Simulation summary

CaYTeSe (space group R3m), neutral Y-on-Te antisite, 28-atom cell
functional: r2SCAN
mean outward shift of the defect site's first shell of neighbours: 0.000 Å
largest shift of a host atom: 0.392 Å

TaW4Mo (space group P-3m1), neutral W vacancy (next to 3 Ta and 5 W), 36-atom cell
functional: r2SCAN
mean outward shift of the defect site's first shell of neighbours: -0.045 Å
largest shift of a host atom: 0.106 Å

HfNi2As2 (space group P-3m1), neutral As vacancy, 30-atom cell
functional: r2SCAN
mean outward shift of the defect site's first shell of neighbours: -0.436 Å
largest shift of a host atom: 2.064 Å

monoclinic HfPt₃S₃Se₅ (space group #8), neutral platinum monovacancy (site 2 of 3), supercell of 24 atoms
functional: r²SCAN+D3(BJ)
mean outward shift of the defect site's first shell of neighbours: -0.118 Å
largest shift of a host atom: 0.713 Å

tetragonal FePd₃ (space group #139), neutral palladium monovacancy (site 3 of 3), supercell of 32 atoms
functional: r2SCAN
mean outward shift of the defect site's first shell of neighbours: -0.052 Å
largest shift of a host atom: 0.095 Å

tetragonal TiCrAl₆ (space group #123), neutral chromium monovacancy, supercell of 32 atoms
functional: r2SCAN
mean outward shift of the defect site's first shell of neighbours: 0.026 Å
largest shift of a host atom: 0.050 Å

trigonal TaW₃MoN₅ (space group #156), neutral molybdenum on the tungsten site (site 1 of 3), supercell of 40 atoms
functional: r2SCAN
mean outward shift of the defect site's first shell of neighbours: 0.022 Å
largest shift of a host atom: 0.025 Å

orthorhombic Mg₃ZnSn₂O₈ (space group #44), neutral oxygen monovacancy (next to 2 Mg, 1 Sn and 1 Zn), supercell of 28 atoms
functional: r2SCAN
mean outward shift of the defect site's first shell of neighbours: 0.015 Å
largest shift of a host atom: 0.276 Å

triclinic Pb₇SnSe₈ (space group #2), neutral lead monovacancy (site 2 of 4), supercell of 32 atoms
functional: HSE06
mean outward shift of the defect site's first shell of neighbours: 0.098 Å
largest shift of a host atom: 0.337 Å

triclinic Pb₂Cd₂S₃Te (space group #1), neutral cadmium on the lead site (next to 5 S and 1 Te), supercell of 32 atoms
functional: r2SCAN
mean outward shift of the defect site's first shell of neighbours: -0.126 Å
largest shift of a host atom: 0.392 Å

rhombohedral Mg₃Pd₄Sb (space group #166), neutral magnesium monovacancy (8-fold site), supercell of 32 atoms
functional: r2SCAN
mean outward shift of the defect site's first shell of neighbours: 0.026 Å
largest shift of a host atom: 0.060 Å

tetragonal Hg₃Zn₄S₇ (space group #119), neutral mercury monovacancy (site 1 of 2), supercell of 28 atoms
functional: r2SCAN
mean outward shift of the defect site's first shell of neighbours: -0.090 Å
largest shift of a host atom: 0.114 Å